Simulation summary

formula & symmetry & case & theory & remark & result \\
\hline
CoSi & P213 & free-standing 0.65 nm diameter [100] nanowire, 14 atoms per repeat, as Co7Si7 & PBEsol on rescaled r2SCAN geometries & not checked against measurements; partly reconstructed from the ideal cut & energy per atom relative to the bulk crystal at 0 K 1.065 eV per atom; effective surface energy γ_eff at 0 K (excess energy per nominal area) 2.65 J/m^2 \\
Ir & Fm-3m & free-standing [110] NW (diameter 0.82 nm), periodic cell containing 10 atoms & PBEsol on rescaled r2SCAN geometries & not checked against measurements & energy per atom relative to the bulk crystal at 0 K 1.467 eV per atom; effective surface energy γ_eff at 0 K (excess energy per nominal area) 3.39 J/m^2 \\
Al & Fm-3m & unsupported 0.23-nm-thick nanosheet with (111) faces, made, 1 monolayer & RPBE on rescaled r2SCAN geometries & not checked against measurements & energy per atom relative to the bulk crystal at 0 K 0.736 eV per atom; effective surface energy γ_eff at 0 K (excess energy per nominal area) 0.83 J/m^2 \\
RhAl & Pm-3m & free-standing [100] NW (diameter 1.84 nm), 60 atoms per unit cell, composition Al30Rh30 & r2SCAN & not checked against measurements & energy per atom relative to the bulk crystal at 0 K 0.416 eV per atom; effective surface energy γ_eff at 0 K (excess energy per nominal area) 2.32 J/m^2 \\
RhSi & P2_13 & free-standing [100] NW (diameter 1.15 nm), 38 atoms per unit cell, composition Rh19Si19 & r2SCAN & not checked against measurements & energy per atom relative to the bulk crystal at 0 K 0.496 eV per atom; effective surface energy γ_eff at 0 K (excess energy per nominal area) 1.78 J/m^2 \\
TiSi2 & Fddd & free-standing [001] NW (diameter 1 nm), bulk lattice parameters ordered a < b < c, periodic unit Ti16Si32 with 48 atoms & PBEsol on rescaled r2SCAN geometries & not checked against measurements; partly reconstructed from the ideal cut & energy per atom relative to the bulk crystal at 0 K 0.750 eV per atom; effective surface energy γ_eff at 0 K (excess energy per nominal area) 2.17 J/m^2 \\
W & Im-3m & free-standing 3.01 nm thick (100) film, 19 atomic layers & RPBE on rescaled r2SCAN geometries & not checked against measurements & energy per atom relative to the bulk crystal at 0 K 0.258 eV per atom; effective surface energy γ_eff at 0 K (excess energy per nominal area) 3.84 J/m^2 \\
PtAl & P2_13 & free-standing [111] NW (diameter 0.42 nm), 8 atoms per unit cell, composition Al4Pt4 & PBEsol on rescaled r2SCAN geometries & not checked against measurements; partly reconstructed from the ideal cut & energy per atom relative to the bulk crystal at 0 K 1.894 eV per atom; effective surface energy γ_eff at 0 K (excess energy per nominal area) 2.20 J/m^2 \\
Mo & Im-3m & free-standing [110] NW (diameter 1.27 nm), periodic cell containing 36 atoms & RPBE on rescaled r2SCAN geometries & not checked against measurements & energy per atom relative to the bulk crystal at 0 K 0.888 eV per atom; effective surface energy γ_eff at 0 K (excess energy per nominal area) 2.84 J/m^2 \\
Ag & Fm-3m & free-standing 0.46 nm diameter [100] nanowire, 4 atoms per repeat & RPBE on rescaled r2SCAN geometries & not checked against measurements & energy per atom relative to the bulk crystal at 0 K 0.785 eV per atom; effective surface energy γ_eff at 0 K (excess energy per nominal area) 0.80 J/m^2 \\
Pt & Fm-3m & free-standing [111] NW (diameter 0.93 nm), periodic cell containing 31 atoms & PBEsol & not checked against measurements & energy per atom relative to the bulk crystal at 0 K 0.977 eV per atom; effective surface energy γ_eff at 0 K (excess energy per nominal area) 2.43 J/m^2 \\
Al3Sc & Pm-3m & unsupported 0.24-nm-thick nanosheet with (111) faces, made, 1 monolayer & RPBE on rescaled r2SCAN geometries & not checked against measurements & energy per atom relative to the bulk crystal at 0 K 0.979 eV per atom; effective surface energy γ_eff at 0 K (excess energy per nominal area) 1.06 J/m^2 \\
TaN & P-6m2 & free-standing 1.01 nm thick (0001) film, 7 atomic layers, both faces Ta-terminated & RPBE on rescaled r2SCAN geometries & not checked against measurements & energy per atom relative to the bulk crystal at 0 K (excess atoms referenced to Ta metal) 0.401 eV per atom; surface energy per nominal area at 0 K (excess atoms referenced to Ta metal) 2.96 J/m^2 \\
Al3Ti & I4/mmm & unsupported 0.69-nm-thick nanosheet with (112) faces, made, D022 structure, 3 atomic layers & PBEsol on rescaled r2SCAN geometries & not checked against measurements & energy per atom relative to the bulk crystal at 0 K 0.488 eV per atom; effective surface energy γ_eff at 0 K (excess energy per nominal area) 1.72 J/m^2 \\
WSi2 & I4/mmm & free-standing 1.78 nm thick (101) film, 18 atomic layers, both faces Si-terminated and cut 0.99 Å above the next W layer & RPBE on rescaled r2SCAN geometries & not checked against measurements & energy per atom relative to the bulk crystal at 0 K 0.187 eV per atom; effective surface energy γ_eff at 0 K (excess energy per nominal area) 1.95 J/m^2 \\
Co & P6_3/mmc & unsupported 0.2-nm-thick nanosheet with (0001) faces, made, 1 monolayer & RPBE on rescaled PBEsol geometries & not checked against measurements & energy per atom relative to the bulk crystal at 0 K 1.391 eV per atom; effective surface energy γ_eff at 0 K (excess energy per nominal area) 2.04 J/m^2 \\
MoP & P-6m2 & free-standing 0.48 nm thick (0001) film, 3 atomic layers, both faces Mo-terminated & PBEsol on rescaled r2SCAN geometries & not checked against measurements & energy per atom relative to the bulk crystal at 0 K (excess atoms referenced to Mo metal) 1.327 eV per atom; surface energy per nominal area at 0 K (excess atoms referenced to Mo metal) 3.57 J/m^2 \\
Cu & Fm-3m & free-standing 1.15 nm diameter [110] nanowire, 23 atoms per repeat & RPBE on rescaled r2SCAN geometries & not checked against measurements & energy per atom relative to the bulk crystal at 0 K 0.324 eV per atom; effective surface energy γ_eff at 0 K (excess energy per nominal area) 1.24 J/m^2 \\
ZrN & Fm-3m & unsupported 0.92-nm-thick nanosheet with (100) faces, made, 4-atomic-layer-thick film & PBEsol on rescaled r2SCAN geometries & not checked against measurements & energy per atom relative to the bulk crystal at 0 K 0.268 eV per atom; effective surface energy γ_eff at 0 K (excess energy per nominal area) 1.66 J/m^2 \\
Mo2N & I4_1/amd & unsupported 0.37-nm-thick nanosheet with (101) faces, made, 6 atomic planes, both surfaces truncated at the Mo plane 0.94 Å above the next Mo/N plane & PBEsol on rescaled r2SCAN geometries & not checked against measurements & energy per atom relative to the bulk crystal at 0 K 1.230 eV per atom; effective surface energy γ_eff at 0 K (excess energy per nominal area) 3.13 J/m^2 \\
WC & P-6m2 & unsupported 0.76-nm-thick nanosheet with (10-10) faces, made, C-terminated upper face, dissimilar lower face, 6 atomic layers & PBEsol on rescaled r2SCAN geometries & not checked against measurements & energy per atom relative to the bulk crystal at 0 K 0.688 eV per atom; effective surface energy γ_eff at 0 K (excess energy per nominal area) 4.03 J/m^2 \\
CuAl2 & I4/mcm & free-standing [100] NW (diameter 0.43 nm), 6 atoms per unit cell, composition Al4Cu2 & RPBE on rescaled r2SCAN geometries & not checked against measurements; partly reconstructed from the ideal cut & energy per atom relative to the bulk crystal at 0 K 1.086 eV per atom; effective surface energy γ_eff at 0 K (excess energy per nominal area) 1.25 J/m^2 \\
NiSi2 & Fm-3m & unsupported 0.76-nm-thick nanosheet with (110) faces, made, 4-atomic-layer-thick film & RPBE on rescaled r2SCAN geometries & not checked against measurements & energy per atom relative to the bulk crystal at 0 K 0.207 eV per atom; effective surface energy γ_eff at 0 K (excess energy per nominal area) 0.94 J/m^2 \\
Rh & Fm-3m & unsupported 0.22-nm-thick nanosheet with (111) faces, made, 1 monolayer & RPBE on rescaled r2SCAN geometries & not checked against measurements & energy per atom relative to the bulk crystal at 0 K 1.589 eV per atom; effective surface energy γ_eff at 0 K (excess energy per nominal area) 1.98 J/m^2 \\
TaP & I4_1md & free-standing [100] NW (diameter 0.6 nm), 6 atoms per unit cell, composition Ta3P3 & PBEsol on rescaled r2SCAN geometries & not checked against measurements & energy per atom relative to the bulk crystal at 0 K 1.331 eV per atom; effective surface energy γ_eff at 0 K (excess energy per nominal area) 2.06 J/m^2 \\
NiSi & Pnma & free-standing 1.28 nm thick (100) film, 20 atomic layers, both faces Si-terminated and cut 0.87 Å above the next Ni layer & RPBE on rescaled r2SCAN geometries & not checked against measurements & energy per atom relative to the bulk crystal at 0 K 0.226 eV per atom; effective surface energy γ_eff at 0 K (excess energy per nominal area) 1.89 J/m^2 \\
Ta & Im-3m & free-standing [110] NW (diameter 0.44 nm), periodic cell containing 4 atoms & r2SCAN & not checked against measurements; magnetic here, unlike the bulk, perhaps spuriously & energy per atom relative to the bulk crystal at 0 K 2.968 eV per atom; effective surface energy γ_eff at 0 K (excess energy per nominal area) 2.91 J/m^2 \\
RuAl & Pm-3m & free-standing [110] NW (diameter 0.8 nm), 16 atoms per unit cell, composition Al8Ru8 & PBEsol on rescaled r2SCAN geometries & not checked against measurements & energy per atom relative to the bulk crystal at 0 K 1.234 eV per atom; effective surface energy γ_eff at 0 K (excess energy per nominal area) 3.00 J/m^2 \\
Ni2Si & Pnma & unsupported 0.7-nm-thick nanosheet with (001) faces, made, slab of 12 atomic layers cleaved to leave Ni 0.64 Å above the underlying Si plane on each face & r2SCAN & not checked against measurements & energy per atom relative to the bulk crystal at 0 K 0.416 eV per atom; effective surface energy γ_eff at 0 K (excess energy per nominal area) 2.19 J/m^2 \\
NbAs & I4_1md & unsupported 1.21-nm-thick nanosheet with (100) faces, made, 7-atomic-layer-thick film & r2SCAN & not checked against measurements; magnetic here, unlike the bulk, perhaps spuriously & energy per atom relative to the bulk crystal at 0 K 0.432 eV per atom; effective surface energy γ_eff at 0 K (excess energy per nominal area) 2.37 J/m^2 \\
Nb & Im-3m & unsupported 1.15-nm-thick nanosheet with (111) faces, made, 12-atomic-layer-thick film & PBEsol on rescaled r2SCAN geometries & not checked against measurements & energy per atom relative to the bulk crystal at 0 K 0.505 eV per atom; effective surface energy γ_eff at 0 K (excess energy per nominal area) 2.60 J/m^2 \\
IrSi & Pnma & free-standing [100] NW (diameter 0.44 nm), 6 atoms per unit cell, composition Ir3Si3 & PBEsol on rescaled r2SCAN geometries & not checked against measurements; partly reconstructed from the ideal cut & energy per atom relative to the bulk crystal at 0 K 2.017 eV per atom; effective surface energy γ_eff at 0 K (excess energy per nominal area) 2.53 J/m^2 \\